Simulation summary

| Compound | Symmetry | Case | Method | Remark | E_form [eV atom⁻¹] |
|---|---|---|---|---|---|
| Br2 Cl1 Cr1 | - | two-dimensional crystal | PBEsol | - | -1.00 |
| Co2 Ni1 Si6 | Immm, orthorhombic | - | PBE | doubtful: it includes the strain energy of another functional's geometry | -0.44 |
| Li5 Zn1 | P-62m, hexagonal | - | PBE | - | -0.07 |
| B6 Hf2 Y1 | R-3m, rhombohedral | - | rev-vdW-DF2 | - | -0.90 |